Calculations on a neutral Sb vacancy (V_Sb) in scandium indium antimonide Sc10In3Sb3 (P-62m) (relative to the pure elements, supercell of 32 atoms) with HSE06 (remark: doubtful: it includes the strain energy of another functional's geometry) yield a defect formation energy of 4.08 eV.
With PET-OMat-S (machine-learned potential), we obtain for neutral antisite Mn on the P sublattice (Mn_P) in manganese molybdenum phosphide MnMoP2 (P63/mmc) (relative to the pure elements, supercell of 32 atoms) a defect formation energy of 2.06 eV.
With PET-OMat-S+D3(BJ) (machine-learned potential), we obtain for neutral antisite Cu on the As sublattice (Cu_As) in potassium copper arsenide K3Cu3As2 (R-3m) (relative to the pure elements, supercell of 32 atoms) a defect formation energy of 3.44 eV.
Calculations on a neutral C interstitial in Ti4V2C3N3 (P3m1) (48-atom cell, from the pure elements) with HSE06 (remark: doubtful: it includes the strain energy of another functional's geometry) yield a defect formation energy of 5.43 eV.
With HSE06, we obtain for neutral antisite Al on the I sublattice (Al_I) (next to 1 I and 4 La) in lanthanum aluminum iodide La3Al2I2 (P-1) (relative to the pure elements, supercell of 28 atoms) (remark: doubtful: it includes the strain energy of another functional's geometry) a defect formation energy of 3.98 eV.
With LDA, we obtain for neutral antisite Al on the In sublattice (Al_In) (site 2 of 3) in indium aluminum phosphide In3Al2P5 (Cm) (relative to the pure elements, supercell of 30 atoms) (remark: doubtful: it includes the strain energy of another functional's geometry) a defect formation energy of -0.63 eV.
With r²SCAN, we obtain for a neutral Si vacancy (6-fold site) in Co6ZrSi4 (P-6m2) (33-atom cell, from the pure elements) (remark: doubtful) a defect formation energy of 3.01 eV.
With MACE-MPA-0+D3(BJ) (machine-learned potential), we obtain for a neutral Sn vacancy (V_Sn) (4-fold site) in Sn2GeSi3N8 (R3m) (relative to the pure elements, supercell of 28 atoms) a defect formation energy of 5.72 eV.
Calculations on a neutral Ba vacancy (V_Ba) in BaSrSiO4 (P21/m) (relative to the pure elements, supercell of 28 atoms) with MACE-MPA-0 (machine-learned potential) yield a defect formation energy of 7.81 eV.
Calculations on neutral antisite Si on the Ga sublattice (Si_Ga) (4-fold site) in lanthanum palladium gallium silicide La2Pd4Ga3Si (C222) (relative to the pure elements, supercell of 30 atoms) with r2SCAN+rVV10 yield a defect formation energy of -0.09 eV.
With MACE-MPA-0 (machine-learned potential), we obtain for a neutral Hf vacancy (V_Hf) in Hf-In compound HfIn2 (P4/mmm) (24-atom cell, Hf-rich growth conditions) a defect formation energy of 1.21 eV.
Calculations on a neutral Fe vacancy (V_Fe) in Fe-Pt-Ni compound FePtNi2 (I4/mmm) (relative to the pure elements, supercell of 32 atoms) with r²SCAN yield a defect formation energy of 1.85 eV.
Calculations on a neutral La-on-Ag antisite in La3Pd2Ag (R-3c) (24-atom cell, from the pure elements) with r2SCAN+D3(BJ)-ATM yield a defect formation energy of 0.95 eV.
Calculations on a neutral C vacancy (V_C) (site 3 of 3) in TaNbCN (P3m1) (relative to the pure elements, supercell of 48 atoms) with r²SCAN yield a defect formation energy of 1.28 eV.
With r2SCAN+D3(BJ)+SOC, we obtain for a neutral W vacancy (V_W) in A15 W3Si (32-atom cell, Si-rich growth conditions) a defect formation energy of 1.81 eV.
Calculations on a neutral La vacancy (V_La) in La-Zn-Ga compound La2Zn7Ga (P-4m2) (relative to the pure elements, supercell of 30 atoms) with r2SCAN+SOC (remark: doubtful: it includes the strain energy of another functional's geometry) yield a defect formation energy of 3.96 eV.